First-principles data

At the vdW-DF2 level, ZrLa6O12 (space group R-3, #148) shows a density of states N(E) averaged over approximately EF ± 0.4 eV of 1.083 states/eV per atom.
Measurements on undoped PbO (α-PbO litharge, tetragonal, P4/nmm) find a band gap of 1.92 eV. According to rVV10, a Sb dopant on a Pb site (site 2 of 2) in lead monoxide (space group P6_3mc, #186) (on 1 of 16 sublattice sites) has a theoretical widest DOS gap near the Fermi level EF of 1.293 eV and a theoretical energy separation between the highest filled and lowest empty states of 0.000 eV.